Computed values

With r2SCAN, we obtain for a pair made of a hydrogen interstitial defect and a native carbon interstitial (H_i–C_i) in 4H-SiC (4H polytype, charge +1, Cs symmetry, local vibrational mode: the 6th highest of 6, in a phonon gap) a polar angle θ of the displacement relative to c (defect C) of 8 degrees. With r2SCAN, we obtain for a pair made of magnesium at the silicon position and carbon at the silicon position (MgSi–CSi) in β-Si3N4 (charge -2, C1 symmetry, local vibrational mode: the 2nd highest of 3 found about its light atoms) (remark: further local modes may be missing) a polar angle θ of the displacement relative to c (defect C) of 60 degrees.